{"formula": "rhombohedral titanium lead carbide Ti₄PbC₃", "sg": "R3̄m, rhombohedral", "xc": "r2SCAN meta-GGA", "E_f [eV atom⁻¹]": -0.83}
{"formula": "rhombohedral copper iridium telluride CuIrTe₄", "sg": "R3̄, rhombohedral", "case": "nonmagnetic calculation", "xc": "r2SCAN+rVV10", "E_f [eV atom⁻¹]": -0.18}
{"formula": "Cu7S4", "sg": "P-43m", "xc": "r2SCAN meta-GGA", "E_f [eV atom⁻¹]": -0.20}
{"formula": "tetragonal intermetallic KPtGa₆(100) surface", "sg": "P4/nmm, tetragonal", "xc": "r2SCAN meta-GGA", "work function [eV]": 3.77}
{"formula": "triclinic ytterbium hafnium oxide Yb₂Hf₃O₈", "sg": "P1̄, triclinic", "xc": "HSE06 hybrid DFT", "E_f [eV atom⁻¹]": -3.40}
{"formula": "tetragonal hafnium zirconium arsenide HfZrAs", "sg": "I4/mmm, tetragonal", "xc": "r2SCAN meta-GGA", "bulk modulus B [GPa]": 135}
{"formula": "tetragonal AlSr₃O₄F", "sg": "I4/mcm, tetragonal", "xc": "HSE06 hybrid DFT", "E_f [eV atom⁻¹]": -3.15}
{"formula": "tetragonal intermetallic Mn₂Ni₄GaSn(113) surface", "sg": "P4/mmm, tetragonal", "xc": "r2SCAN meta-GGA", "γ_surf [J m⁻²]": 1.63}
{"formula": "monoclinic Cu₆Mg₆Sr₆Ba₃As₄P₈(134) surface", "sg": "C2/m, monoclinic", "xc": "r2SCAN meta-GGA", "γ_surf [J m⁻²]": 0.75}
{"formula": "tetragonal lithium magnesium oxide Li₁₀Mg₄O₉(301) surface", "sg": "P4₂/nmc, tetragonal", "xc": "r2SCAN meta-GGA", "H₂ adsorption energy ΔE_ads in the molecular state from r2SCAN [eV]": -0.08}
{"formula": "BiGaSe3", "sg": "Ama2", "case": "(010) surface", "xc": "r2SCAN+rVV10", "CBM depth below vacuum (semi-local functional) [eV]": 4.53, "IE (semilocal DFT) [eV]": 6.04}
{"formula": "triclinic TcCuAsO₇", "sg": "P1̄, triclinic", "xc": "r2SCAN+U+rVV10", "magnetization M [μB/atom]": 0.00}
{"formula": "monoclinic hafnium zirconium fluoride HfZrF₈", "sg": "C2, monoclinic", "xc": "r2SCAN meta-GGA", "magnetization M [μB/atom]": 0.00}
{"formula": "Cs2RbIn2AlSe6", "sg": "I4/mcm", "xc": "r2SCAN+rVV10", "weighted surface energy γ̄ (Wulff shape) [J m⁻²]": 0.34, "surface area fraction of the dominant form on the equilibrium crystal shape [%]": 38, "flatness of the Wulff construction": 1, "elongation of the equilibrium crystal shape": 1.78, "sphericity Ψ of the equilibrium particle shape": 0.91, "formation energy at a particle size of 5 nm [eV atom⁻¹]": -1.098}
{"formula": "tetragonal strontium platinum tin oxide Sr₇PtSn₈O₂₄", "sg": "P4mm, tetragonal", "case": "compare: mixture", "xc": "DFT (PBEsol)", "GGA-PBEsol atomic volume [A^3/atom]": 13.39, "E_form at the PBEsol level [eV atom⁻¹]": -2.123}
{"formula": "monoclinic bismuth copper oxide BiCuO₂", "sg": "P2₁/m, monoclinic", "case": "ion: O, by: vacancy, directions: 1", "xc": "a learned potential (on structures that it relaxed and DFT didn't)", "E_m(V_O) along the lowest-barrier path (MLIP) [eV]": 0.46}
{"formula": "tetragonal actinium beryllium nitride Ac₃BeN₃(110) surface", "sg": "P4/mmm, tetragonal", "xc": "r2SCAN meta-GGA", "work function [eV]": 2.24}
{"formula": "rhombohedral iron aluminum oxide FeAl₃O₆", "sg": "R3, rhombohedral", "case": "ion: Cu, by: interstitial, directions: 1", "xc": "HSE06 (on a learned potential's structures, which DFT didn't relax again where its forces were small, with any size correction from that potential's own relaxations, and in HSE06's lattice)", "remark": "here with no correction for the supercell's size", "HSE06 diffusion barrier for interstitial copper along the most favourable path [eV]": 1.03}
{"formula": "AgPN2", "sg": "I-42d", "case": "(112) surface", "xc": "r2SCAN meta-GGA", "γ_surf [J m⁻²]": 1.66}
{"formula": "monoclinic magnesium tantalum oxide MgTa₁₀O₂₆", "sg": "Pc, monoclinic", "xc": "r2SCAN meta-GGA", "cell volume per atom [A^3/atom]": 12.1}
{"formula": "Al2GeS2", "sg": "P-3m1", "xc": "r2SCAN+D4", "cell volume per atom [A^3/atom]": 22.1}
{"formula": "rhombohedral potassium hafnium titanium nitride KHfTi₂N₄", "sg": "R3m, rhombohedral", "xc": "r2SCAN meta-GGA", "mass density [g/cc]": 6.43, "decomposition energy (negative if stable) [meV per atom]": 73, "energy of cohesion [eV atom⁻¹]": 6.02, "DOS at the Fermi level [per eV per atom]": 0.32}
{"formula": "orthorhombic TaAsO₄", "sg": "Pna2₁, orthorhombic", "xc": "r2SCAN meta-GGA", "magnetization M [μB/atom]": 0.00}
{"formula": "trigonal zirconium tin oxide ZrSn₂O₆", "sg": "P3̄1m, trigonal", "xc": "r2SCAN meta-GGA", "E_f [eV atom⁻¹]": -2.39}